{"compound": "zincblende GaP", "space_group": "F-43m", "system": "H interstitial, net spin 0 μB at charge +1 and 1 μB at charge 0, in a metastable form at charge +1", "method": "DFT (r2SCAN)", "remark": "one charge is never the lowest (negative U); such barriers missed their lab check, and real ones can be far lower", "Marcus-theory energy barrier to electron capture, initial charge +1 [eV]": 0.29, "classical hole trapping barrier from configuration-coordinate potential energy curves, defect charge 0 before capture [eV]": 0.31, "activation barrier for capture of a hole at charge 0, Marcus model [eV]": 0.18}
{"compound": "Ni₂Si", "space_group": "Pnma", "system": "Cl interstitial, most stable site, Cl next to 4 Ni and 2 Si, Cl taken from Cl2 gas", "method": "r2SCAN+rVV10 on rescaled r2SCAN geometries", "remark": "not checked against measurements; the small cell strains the interstitial, raising its energy", "solution energy E_sol excluding zero-point energy [eV]": 5.93, "solution energy E_sol with r²SCAN ZPE [eV]": 5.96}
{"compound": "amorphous Al₂O₃ surface at a coverage of 7.2 OH per nm²", "system": "C atom (in a molecule with no bond to the surface; bonded to 2 C and F; one of 2 alike) of intact adsorbed hexafluorobutadiene, coverage 0.90 per nm²", "method": "r2SCAN ΔSCF on r2SCAN+rVV10 geometries", "remark": "its lab check passed, but had no case like this; one small patch, and a learned potential made the glass; the surface is metastable, as it has a lower form", "binding energy Eb of the carbon 1s level with respect to the vacuum level of the surface without adsorbates (calibrated to one measured line) [eV]": 292.76}
{"compound": "amorphous oxide of Ga and Zn in the atomic ratio 1:5", "system": "Zn atom (bonded to 4 O; 2.78 Å from the defect) at interstitial H (charge -1; as H on metal; nearest metals Zn at 1.8 Å, Zn at 1.8 Å, Zn at 2.6 Å, Zn at 2.8 Å and Zn at 2.8 Å)", "method": "DFT (r2SCAN)", "remark": "such values missed their lab check; a learned potential made the glass; usually not the lowest form at this charge", "nuclear quadrupole coupling constant C_Q of ⁶⁷Zn [MHz]": -15.0, "EFG tensor asymmetry": 0.69}
{"compound": "gas-phase dissociative electron attachment e⁻ + Zr(tBu)(OMe)3 → Zr(OMe)3⁻ + tBu", "method": "ωB97M-V//ωB97X-D3(BJ)", "remark": "not checked against measurements", "0 K thermochemical threshold energy [eV]": 2.35}
{"compound": "prereaction complex for gas-phase formation of Zr(NH₂)₄ and HCl from Zr(NH₂)₃Cl and NH₃ by protonolysis", "system": "singlet", "method": "ωB97M-V//ωB97X-D3(BJ)", "remark": "not checked against measurements", "H − H(separated reactants) at 298 K [kJ mol⁻¹]": -62.7}
{"compound": "gaseous Pd(OH)(Me-amd)⁺", "system": "doublet, cation of: (N,N'-dimethylacetamidinato)(hydroxo)palladium", "method": "ωB97X-D3(BJ)", "stockholder (Hirshfeld) charge on Pd [e]": 0.72, "net Hirshfeld charge of the hydroxide ligand [e]": -0.27, "ligand charge (Hirshfeld), N,N'-dimethylacetamidinate [e]": 0.55, "Hirshfeld spin density on Pd": 0.10, "Hirshfeld spin density on the hydroxide ligand": -0.03, "Hirshfeld spin population on the N,N'-dimethylacetamidinato ligand": 0.93}
{"compound": "4H-SiC", "space_group": "P63mc", "system": "Cl on C's site next to interstitial H, on the hexagonal site of C, net spin 1 μB at charge +1 and 0 μB at charge 0, in a metastable form at charge +1", "method": "HISS", "remark": "such barriers missed their lab check, and real ones can be far lower", "electron capture barrier Eb (classical, CCD, initial charge state q = +1) [eV]": 0.13, "Marcus-theory energy barrier to electron capture, initial charge +1 [eV]": 0.03}
{"compound": "homogeneous gas reaction in which PtH₃F₃ and BH₃ swap ligands to yield PtH₄F₂ and BH₂F", "method": "PBE0-D3(BJ)//ωB97X-D3(BJ)", "remark": "not checked against measurements; a species has a lower, rearranged form; strong spin-orbit coupling is left out; a species is a high-lying triplet, not what would really form", "enthalpy change of the reaction at 298 K [kJ mol⁻¹]": -247.7}
{"compound": "the reaction Hf(NH3)F2* → Hf(NH2)(HF)F* on Hf/N-terminated HfN(100)", "method": "rev-vdW-DF2", "remark": "this method missed its lab check; the path's real top is probably higher; probably too high; only an estimate, as no saddle converged", "transition-state energy relative to the adsorbed reactant [eV]": 2.59}
{"compound": "monoclinic ZrO₂", "system": "F–N defect pair (F_O–N_O), charge +1, spin 1/2, on the O site with 3 Zr at a mean 2.09 Å and the O site with 3 Zr at a mean 2.09 Å, about C1 symmetry, nucleus: Zr with 6 O at 2.06 to 2.30 Å and 1 N at 2.15 Å, 2.15 Å from the atom with the most spin", "method": "hybrid DFT (HSE06)", "remark": "this charge is never the stable one; the isotropic part is numerically unsure by about 3 MHz; the isotropic part lacks core polarization", "⁹¹Zr isotropic hyperfine coupling constant [MHz]": 14.2}
{"compound": "α-GeSe", "space_group": "Pnma", "system": "Mn-on-Ge substitution", "method": "hybrid DFT (HSE06)", "remark": "this charge state isn't settled", "dNN(Mn–Se) at q = 0 [Å]": 2.57, "Mn displacement from the ideal lattice site, charge state 0 [Å]": 0.59, "dNN(Mn–Se) at q = -2 [Å]": 2.57, "Mn displacement from the ideal lattice site, charge state -2 [Å]": 0.70}
{"compound": "initially clean W(110) with 1.2 F atoms added per nm²", "system": "recoil ejection of WF from the surface, kick along the outward normal to the group WF as a whole with ligands that it shared with its neighbours, which has 10 W-W and 1 F-W bonds to the surface and whose W lies 1.62 Å below the highest atom, 0.85 nm² cell at 0 K, one trajectory after a recoil of 11.43 eV", "method": "r2SCAN molecular dynamics", "maximum restoring force on WF [eV/Å]": 4.79, "vertical displacement of WF at maximum force [Å]": 1.78, "angle of departure from the surface normal as the recoiling WF comes clear [degrees]": 16, "in-plane COM kinetic energy of the outgoing WF as it escapes the surface [eV]": 0.04, "kinetic energy of WF in its center-of-mass frame as it clears the surface [eV]": 0.19, "slab kinetic energy as WF clears the surface [eV]": 0.55}
{"compound": "a regular Si atom (as a self-trapping site) near the interface of SiO2 on Si(110)", "system": "4.4 Å into the amorphous SiO2 from interface 1, at a site bonded to 4 O", "method": "hybrid DFT (HSE06)", "remark": "one site in one model", "net spin polarization N↑ − N↓ in charge state 0 [μB]": 0.00}
{"compound": "Bi(C₂H₈N₂)(OH)(H₂O)₄²⁺ (aq)", "system": "pentagonal bipyramidal, singlet, ligand bound by 2 amine N; ligand, in any protonation state: ethylenediamine", "method": "B3LYP-D4/C-PCM with 12 explicit outer waters", "Bi–N(ligand amine) distance (mean) [Å]": 2.444, "average Bi–O(hydroxide) bond length [Å]": 2.197, "average Bi–OH₂ bond length [Å]": 2.695, "total number of HBs donated to the outer solvating waters": 11, "number of H-bonds accepted from outer-shell waters": 5}
{"compound": "substitutional Si–V_Al pair diffusion along the Σ3 (112)[1-10] symmetric tilt grain boundary in CsCl-type IrAl", "method": "DFT (r2SCAN)", "remark": "not checked against measurements", "segregation energy relative to the same defect in bulk IrAl (negative = favourable) [eV]": 0.07}